DFT results

Mn₂B in I4/mcm, P replacing B (P_B), 1 out of 8 by r2SCAN => substitutional energy 0.66 eV
Ti4CuZn in P4/mmm by r2SCAN => average DOS within approximately ±0.2 eV of the Fermi level 0.750 states/eV per atom
WPt₅ in R32 by PBEsol => elastic constant C33 472.3 GPa, elastic constant C44 74.11 GPa, Hill-averaged Poisson ratio 0.360, polycrystalline longitudinal sound velocity 4.518 km/s, polycrystalline transverse sound velocity 2.115 km/s, θD from elastic constants 287.3 K
PdNi₃In₆(112̄0) surface in P3m1, thickness t = 4.4 Å by SevenNet-0 (machine-learned potential) => surface energy γ 0.64 J/m^2
TiV₂C in Cmcm by r2SCAN => average DOS within approximately ±0.2 eV of the Fermi level 0.653 states/eV per atom
Rb₂PdF₃Cl in Amm2, neutral Cl vacancy (V_Cl), 28-atom supercell by r2SCAN => mean outward displacement of first-shell atoms from the defect site 0.026 angstrom, largest displacement of a host atom 0.205 angstrom
NbPt₃(1 0 0) surface in Pmmn, thickness t = 6.8 Å by r2SCAN+SOC => average DOS within approximately ±0.2 eV of the Fermi level 0.461 states/eV per atom
CaZrFe₄Si₄ in P4/mmm, neutral Zr vacancy (V_Zr), 40-atom supercell by OFR2 => spin polarization P close to the Fermi level -37.34 %, maximum spin magnetic moment on a single atom 0.859 μ_B
monoclinic BaIrO₃ in C2/m, N replacing O (N_O) (site 1 of 6), 1 out of 18 by r2SCAN => average DOS within approximately ±0.4 eV of the Fermi level 0.401 states/eV per atom, spin polarization P close to the Fermi level -0.37 %, total spin magnetic moment of the cell 1.137 μ_B, maximum spin magnetic moment on a single atom 0.407 μ_B
CdSnCl₆ in R3̄, neutral Sn interstitial (Snᵢ), 32-atom host supercell, chemical potentials taken from the elemental phases by PET-MAD-S 1.6 (machine-learned potential) => ΔEf 0.47 eV
Mn₃Ir₂Pt₁₀Ga in Pmm2, widely separated impurity pair by HSE06 => average DOS within approximately ±0.4 eV of the Fermi level 0.480 states/eV per atom, spin polarization P close to the Fermi level 14.48 %, total spin magnetic moment of the cell 13.45 μ_B, maximum spin magnetic moment on a single atom 4.307 μ_B
ScAl₂B₆ in P6/mmm, neutral B vacancy (V_B), 54-atom host supercell, chemical potentials taken from the elemental phases by PBEsol => ΔEf 2.59 eV
ZrTiMoCu in F-43m, Cr substituting for Ti, 1 in 8 by HSE06 (remark: doubtful: it includes the strain energy of another functional's geometry) => substitutional energy 1.16 eV
Mg3S2Se in Immm by GW (G₀W₀@PBEsol) => computed bandgap energy 3.41 eV
NaHoS₂ in R3̄m by r2SCAN (remark: not the ground state) => magnetization M 1.00 μ_B/atom
TiMoCu in P4/nmm, (100) surface, 6.2 Å film by r2SCAN => average DOS within approximately ±0.2 eV of the Fermi level 1.058 states/eV per atom
Zn₂Mo₃O₈ in P6₃mc, Si replacing O (Si_O) (next to 2 Mo and 1 Zn), 1 out of 16 by HSE06 => computed HOMO-LUMO energy gap ΔEHL 0.000 eV
Pb₂Cd₂Sn₄Te₃S₅ in Cm by PET-OMat-S (machine-learned potential) => formation energy -0.40 eV per atom
Sr2Sc2O5 in C2/m by HSE06 => computed bandgap energy 5.23 eV
Zr4NiSn in P4/mcc, neutral Ni vacancy, 24-atom cell by r2SCAN => mean outward displacement of first-shell atoms from the defect site 0.027 angstrom, largest displacement of a host atom 0.220 angstrom
Cd₅Zn₃S₃Se₅ in P3m1, P replacing S (P_S) (site 1 of 3), 1 out of 9 by r2SCAN+rVV10 => substitutional energy 2.37 eV
Mg₂SnSiN₄ in P2₁ by DD-r2SCANH => computed maximum gap around the Fermi energy 4.430 eV, computed HOMO-LUMO energy gap ΔEHL 4.430 eV
Hf₂TiVTa₄Ge₄ in Amm2 by PBEsol => average DOS within approximately ±0.4 eV of the Fermi level 0.555 states/eV per atom, frequency of the highest optical mode at Γ in the computed cell 274.2 cm-1
TaRuAu(1 0 0) surface in I4mm, thickness t = 13.2 Å by PBEsol => computed bandgap energy 0.00 eV